Simulation summary

Crystal	Symmetry	Case	Method	Calculated surface band gap [eV]
Na4MoO2N2	P-1	(2-21) surface, ending in Na (out of Na4MoO2) over N, Na3MoO2 (out of Na4MoO2) and N	DFT-r2SCAN	1.73
potassium hexafluoroarsenate (KAsF₆)	#166	(101̄0) slab, F (out of 3 F) termination above 2 F (out of 3 F) and KAs	DFT-r2SCAN	6.22
La3AgSnS7	P63	(11-20) surface, ending in half a plane of Ag2Sn2S2 over 2 S	DFT-r2SCAN	1.97
In2SiF6	Fmmm	(013) surface, ending in In over F, F and SiF2	r²SCAN+rVV10	2.51
BaCa₂Se₃	#164	(101̄0) slab, Se (out of CaSe) termination above Ca (out of CaSe) and BaSe	r²SCAN+rVV10	1.29
C4H4BrCsN2O3	P21/c	(100) surface, ending in Br over CsO	r²SCAN+rVV10	3.40
SrMg₅P₄	#164	(0001) slab, half a layer of Mg termination above P	DFT-r2SCAN	1.61
Sr₂InAlS₅	#36	(010) slab, InS termination above S	DFT-r2SCAN	1.73